compound & symmetry & method & result \\
\hline
Ca$_{7}$Ba & Fm$\bar{3}$m, cubic & DFT-r2SCAN & nearest-neighbour bond length d(Ba–Ca) 4.02 Å; nearest-neighbour spacing d(Ca–Ca) 4.02 Å \\
PuCrPbO$_{6}$ & P$\bar{3}$1c, trigonal & r2SCAN+U & nearest-neighbour bond length d(Cr–O) 1.98 Å; nearest-neighbour bond length d(Pu–O) 2.02 Å; nearest-neighbour bond length d(Pb–O) 2.52 Å \\
Co$_{3}$Fe$_{5}$ & Im$\bar{3}$m, cubic & DFT-r2SCAN & nearest-neighbour bond length d(Fe–Co) 2.46 Å; nearest-neighbour spacing d(Fe–Fe) 2.46 Å \\
YNb2Al4 & I4/mmm & DFT-r2SCAN & nearest-neighbour spacing d(Al–Al) 2.67 Å; nearest-neighbour spacing d(Nb–Nb) 2.74 Å; nearest-neighbour bond length d(Y–Al) 2.98 Å \\
Rh$_{3}$Mg$_{7}$ & C2/m, monoclinic & DFT-r2SCAN & nearest-neighbour bond length d(Mg–Rh) 2.59 Å \\
AlMn$_{6}$Cr$_{5}$ & Cmmm, orthorhombic & DFT-r2SCAN & nearest-neighbour bond length d(Cr–Mn) 2.60 Å; nearest-neighbour bond length d(Mn–Al) 2.68 Å \\
Cd$_{2}$Na$_{2}$CsF$_{7}$ & I4/mmm, tetragonal & DFT-r2SCAN & nearest-neighbour bond length d(Cd–F) 2.20 Å; nearest-neighbour bond length d(Na–F) 2.26 Å; nearest-neighbour bond length d(Cs–F) 3.18 Å \\
HgTlNaS$_{2}$ & C2/m, monoclinic & r2SCAN+rVV10 & nearest-neighbour bond length d(Hg–S) 2.46 Å; nearest-neighbour bond length d(Na–S) 2.73 Å; nearest-neighbour bond length d(Tl–S) 2.93 Å \\
Pu$_{2}$RbF$_{7}$ & Cmmm, orthorhombic & DFT-r2SCAN & nearest-neighbour bond length d(Pu–F) 2.28 Å; nearest-neighbour bond length d(Rb–F) 3.17 Å \\
LaYH2I4 & P-6m2 & r2SCAN+rVV10 & nearest-neighbour bond length d(La–H) 2.37 Å; nearest-neighbour bond length d(Y–H) 2.37 Å; nearest-neighbour bond length d(Y–I) 3.15 Å; nearest-neighbour bond length d(La–I) 3.25 Å \\
Al$_{7}$AgSr$_{2}$ & P4mm, tetragonal & DFT-r2SCAN & nearest-neighbour bond length d(Ag–Al) 2.64 Å; nearest-neighbour spacing d(Al–Al) 2.65 Å; nearest-neighbour bond length d(Sr–Al) 3.32 Å \\
Cu$_{3}$PdLa$_{4}$ & Pmm2, orthorhombic & DFT-r2SCAN & nearest-neighbour spacing d(Cu–Cu) 2.70 Å; nearest-neighbour bond length d(Pd–Cu) 2.80 Å; nearest-neighbour bond length d(La–Cu) 2.97 Å; nearest-neighbour bond length d(La–Pd) 3.06 Å \\
PuMgCaN$_{3}$ & P2$_{1}$/m, monoclinic & DFT-r2SCAN & nearest-neighbour bond length d(Pu–N) 2.14 Å; nearest-neighbour bond length d(Mg–N) 2.28 Å; nearest-neighbour bond length d(Ca–N) 2.37 Å \\
Hf3Ti2Sn3 & P63/mcm & DFT-r2SCAN & nearest-neighbour spacing d(Ti–Ti) 2.77 Å; nearest-neighbour bond length d(Ti–Sn) 2.87 Å; nearest-neighbour bond length d(Hf–Sn) 2.88 Å \\
CuPtRhNb & I$\bar{4}$m2, tetragonal & DFT-r2SCAN & nearest-neighbour bond length d(Nb–Pt) 2.71 Å; nearest-neighbour bond length d(Nb–Rh) 2.71 Å; nearest-neighbour bond length d(Rh–Cu) 2.71 Å \\
NpCsO$_{4}$ & P4/mmm, tetragonal & DFT-r2SCAN & nearest-neighbour bond length d(Np–O) 1.83 Å; nearest-neighbour bond length d(Cs–O) 3.29 Å \\